First-principles data

formula & case & functional & highest filled level relative to the vacuum (on the atom's side) [eV] & lowest empty level relative to the vacuum (on the atom's side) [eV] \\
\hline
Ca/1T-PtSe2 monolayer with one upper-face Se monovacancy (one Ca atom, no substrate) & adsorbed from above, 47-atom sheet supercell & r2SCAN+rVV10 & -5.01 & -4.46 \\